Simulation summary

[r2SCAN] CsKPdBr4 (Pmmm): static dielectric constant = 5.0
[PBE+D3(BJ)] AuO2, slab cut parallel to the (001) plane, thickness ≈ 7 Å, Cu substituted for the outermost Au: work function = 6.76 eV
[PBE0@PBE] GeSi2N4 (P21/m), (010) slab, 7.4 Å thick film: ionization energy = 7.11 eV
[PBEsol] Si2CGe (P3m1), (11-20) surface, 6.8 Å film: ionization energy = 4.48 eV